BaFeSO6 in P312 by TASK → maximum spin magnetic moment on a single atom 2.029 Bohr magnetons
rhombohedral SrCoF6 in R-3m, rhombohedral, +0.75% uniaxial deformation along [1-100] by HSE06 (remark: doubtful: a missing or small moment may come from starting with too little spin, or none) → maximum spin magnetic moment on a single atom 1.121 Bohr magnetons
monoclinic BaSr2NiS4 in C2/c, monoclinic by GAM (remark: not the ground state) → maximum spin magnetic moment on a single atom 1.046 Bohr magnetons
tetragonal ZrAl2Mn3 in P4/mmm, tetragonal by rev-vdW-DF2+SOC (remark: doubtful: the result may owe much to the strain of another method's geometry) → maximum spin magnetic moment on a single atom 2.750 Bohr magnetons
tetragonal NaTbO2 in I41/amd, tetragonal, biaxially strained by -0.5% in the (001) plane by PBEsol+U → maximum spin magnetic moment on a single atom 5.888 Bohr magnetons
trigonal Ca2MnI6 in P-31m, trigonal by HSE06 → maximum spin magnetic moment on a single atom 4.554 Bohr magnetons
monoclinic ordered MgScMo0.5W0.5O4 in C2/m, monoclinic, -1.5% uniaxial deformation along [010] by r2SCAN (remark: not the ground state) → maximum spin magnetic moment on a single atom 1.601 Bohr magnetons, strain energy per atom 1.829 meV/atom, longitudinal stress in uniaxial tension (+) or compression (−) -3.321 GPa
trigonal LiFeF6 in P312, trigonal, fixed LiRuF6 cell by r2SCAN (remark: doubtful: two programs disagree under PBEsol) → maximum spin magnetic moment on a single atom 2.393 Bohr magnetons